{"formula": "tetragonal Sr2RuAgN", "sg": "P4/mmm", "xc": "HSE06", "elastic constant C33 [GPa]": 338.8, "elastic constant C44 [GPa]": 22.84, "Poisson's ratio (Hill average)": 0.267, "longitudinal speed of sound in a polycrystal [km/s]": 4.473, "transverse speed of sound in a polycrystal [km/s]": 2.524, "elastic Debye temperature [K]": 296.0}
{"formula": "trigonal InAl2N3", "sg": "P3m1", "xc": "PBEsol", "volume [Å³ per atom]": 12.1}
{"formula": "hexagonal LuTaN2", "sg": "P6_3/mmc", "xc": "r²SCAN+rVV10", "volume [Å³ per atom]": 11.5}
{"formula": "monoclinic BaBi2O4", "sg": "C2/m", "xc": "RS-DDH", "calculated smallest direct gap [eV]": 4.245}
{"formula": "perovskite LiNiH3", "xc": "PET-OMat-S (machine-learned potential)", "formation energy [eV per atom]": -0.28}
{"formula": "cubic MnPd2Pb", "sg": "Fm-3m", "xc": "MACE-MPA-0 (machine-learned potential)", "longitudinal speed of sound in a polycrystal [km/s]": 3.383, "transverse speed of sound in a polycrystal [km/s]": 1.201, "elastic Debye temperature [K]": 156.3}
{"formula": "rhombohedral PbSnTe2", "sg": "R3m", "xc": "HISS", "calculated smallest direct gap [eV]": 1.468}
{"formula": "cubic LiZrPdAl", "sg": "F-43m", "xc": "PBEsol+DMFT", "largest lasting moment of a d shell in the paramagnet [μB]": 0.025, "largest instantaneous moment of a d shell [μB]": 0.826}